Computed values

an As dangling bond (backed by one As, one Ga and one In) with added NH2 near the interface of Al2O3 on As-terminated In0.5Ga0.5As(001) (0.9 Å into the In0.5Ga0.5As from interface 1, the upper As-terminated (001) face of In0.5Ga0.5As against Al2O3) was studied in hybrid DFT (HSE06) (remark: one site in one model; shallow levels aren't counted; a lower structure may be missing; the passivant also bonds to other atoms; its depth differs with its charge), where its charge state stable throughout the band gap of In0.5Ga0.5As equals 0.00 e.